[HSE06 hybrid DFT] a Si dangling bond (backed by three N) near the interface of Si3N4 on the polar faces of GaN, 1.0 Å into the amorphous Si3N4 from interface 2, the N face, (000-1), of GaN against Si3N4, total charge 0, reaction: Si-H + HF → Si-F + H2 (remark: one path at one site in one model; not checked against measurements): IS energy vs. isolated neutral passivated site + HF(g) = -0.32 eV, ETS − [E(neutral passivated site) + E(HF, gas)] = 1.72 eV, product-state energy referenced to the isolated neutral passivated defect and gaseous HF = -0.08 eV, asymptotic reaction energy (separated reactants to separated products) = -1.24 eV
[RPBE] Ga DB backed by three N atoms near the interface of Si3N4 with the polar faces of Al0.25Ga0.75N, 0.6 Å into the Al0.25Ga0.75N from interface 1, the metal face, (0001), of Al0.25Ga0.75N against Si3N4, total charge 0, reaction: Ga-H + HF → Ga-F + H2 (remark: one path at one site in one model; the bonds that change differ from those named; the start was held apart, and is no minimum; not checked against measurements): IS energy vs. isolated neutral passivated site + HF(g) = 2.64 eV
[r2SCAN meta-GGA] threefold-coordinated Si with a dangling bond and three Si neighbours near the interface of SiO2 with Si0.75Ge0.25(001) pseudomorphically strained to Si, 0.8 Å into the Si0.75Ge0.25 from interface 2, total charge 0, reaction: Si-H + HF → Si-F + H2 (remark: one path at one site in one model; not checked against measurements): IS energy vs. isolated neutral passivated site + HF(g) = -0.04 eV, ETS − [E(neutral passivated site) + E(HF, gas)] = 1.38 eV, product-state energy referenced to the isolated neutral passivated defect and gaseous HF = -0.39 eV, asymptotic reaction energy (separated reactants to separated products) = -0.94 eV
[RPBE] an As dangling bond (backed by one Al, one Ga and one In) near the interface of Al2O3 on As-terminated In0.5Ga0.5As(001), 1.0 Å into the In0.5Ga0.5As from interface 2, the lower As-terminated (001) face of In0.5Ga0.5As against Al2O3, total charge 0, reaction: As-H + HF → As-F + H2 (remark: one path at one site in one model; an end point may not be fully relaxed; the path dips below its start; not checked against measurements): IS energy vs. isolated neutral passivated site + HF(g) = 0.52 eV
[HISS] interface between Si4O5N2 and Si(001), Si dangling bond (backed by three Si, a model of the Pb1 centre) near the interface, 1.0 Å into the Si from interface 2, total charge 0, reaction: Si-H + HF → Si-F + H2 (remark: one path at one site in one model; not checked against measurements): IS energy vs. isolated neutral passivated site + HF(g) = 0.43 eV, ETS − [E(neutral passivated site) + E(HF, gas)] = 1.97 eV, product-state energy referenced to the isolated neutral passivated defect and gaseous HF = 0.00 eV, asymptotic reaction energy (separated reactants to separated products) = -0.61 eV
[HISS] Si dangling bond backed by two C and one N near the nitrided SiO2/4H-SiC(11-20) interface, 0.6 Å into the 4H-SiC from interface 2, total charge 0, reaction: Si-H + HF → Si-F + H2 (remark: one path at one site in one model; not checked against measurements): IS energy vs. isolated neutral passivated site + HF(g) = 0.63 eV, ETS − [E(neutral passivated site) + E(HF, gas)] = 2.16 eV, product-state energy referenced to the isolated neutral passivated defect and gaseous HF = -0.01 eV, asymptotic reaction energy (separated reactants to separated products) = -1.21 eV